HSE06 predicts that KNaTiO3 in C2/c has a calculated Eg^dir of 5.51 eV, a mass density of 3.04 g/cm3 and a signed distance to the hull of all other phases (positive above) of -16 meV/atom.

r2SCAN gives TbDyC4 in C2/m a formation enthalpy of -0.37 eV per atom.

r²SCAN+rVV10 gives Sn(SeO4)2 (tin(IV) selenate) in P-3 (remark: no self-trapped carrier was found) a self-trapping energy of the electron polaron of 0.00 eV.

HSE06, as a correction to r²SCAN+rVV10 gives a (010) slab of CsPrCdTe3 in Cmcm (remark: 4f levels left out) a HSE06-calculated ionization energy (IE) of 3.29 eV and a HSE06 electron affinity of the most stable surface of 1.31 eV.

r²SCAN+rVV10 gives HeBa3In2O6 in I4/mmm a calculated band gap Eg of 2.48 eV.

DD-RSH-CAM with spin-orbit coupling gives In2GeSe in I-42d a calculated band gap Eg of 0.58 eV.

r²SCANh gives La24In7O45(BO3) in Cm (non-spin-polarized) a cell volume per atom of 16.4 Å^3/atom.

r2SCAN gives beta-diniobium carbide (remark: −3.56 eV on another face) a r²SCAN adsorption energy of O of -2.849 eV.

r²SCAN+rVV10 gives the (100) surface of Li2GeTe3 in Cmc21 an ionization potential (IP) of 5.37 eV.

r²SCAN+rVV10 gives In2BiSe in I41/amd a shear modulus of 25 GPa and an elastic modulus of 65 GPa.

r2SCAN gives hydrogen at an interstitial site (H_i) in Zr15N16 in P-1 a single-atom hydrogen binding energy in the host of -0.53 eV, a lattice volume expansion due to a single hydrogen interstitial of 1.3 Å³ and a change in the cell's net magnetic moment due to a single hydrogen interstitial of 0.00 μB.

r2SCAN predicts that a (201) slab of La2IrPd3Ge4 in P4mm has a surface energy of 1.24 J/m^2.

PBEsol predicts that BiSc2O2 in I4/mmm has a mass density of 6.57 g/cm3, a signed distance to the hull of all other phases (positive above) of -11 meV/atom and a density of states at the Fermi level of 0.11 per eV per atom.

LDA predicts that Zr2CTe in P63/mmc has a mass density of 7.73 g/cm3, a signed distance to the hull of all other phases (positive above) of -58 meV/atom and a density of states at the Fermi level of 0.21 per eV per atom.

r²SCAN+U predicts that Ca16BiMo15O48 in P1 has a shear modulus of 74 GPa and an elastic modulus of 194 GPa.

r2SCAN predicts that a (010) slab of Bi3SbS6 in P21/m has a r²SCAN adsorption energy E_ads of molecularly adsorbed H2 of -0.05 eV.

r2SCAN predicts that FeCo6Ga5 in Cmmm has a cell volume per atom of 11.6 Å^3/atom.

HSE06 gives Ba4ZrN4 in P-1 a calculated Eg^dir of 1.85 eV and a bandgap calculated with spin–orbit coupling (SOC) of 1.84 eV.

PBEsol gives Hf3Ge in P42/n a mass density of 12.80 g/cm3, a signed distance to the hull of all other phases (positive above) of 22 meV/atom and a density of states at the Fermi level of 0.87 per eV per atom.

r2SCAN predicts that Y2MgGe2 in Cmmm has a shear modulus of 51 GPa and an elastic modulus of 121 GPa.

LDA gives CoPt3Si8 in Pm-3m a magnetic moment per atom of 0.00 Bohr magnetons per atom.

r2SCAN predicts that a (001) slab of TbFe2B2 in I4/mmm has a r²SCAN adsorption energy of F of -2.999 eV.

LDA predicts that ThRhSn in P-62m has a shear modulus of 57 GPa and an elastic modulus of 151 GPa.

r²SCAN+rVV10 predicts that CdHCl3 in P21 has a magnetic moment per atom of 0.00 Bohr magnetons per atom.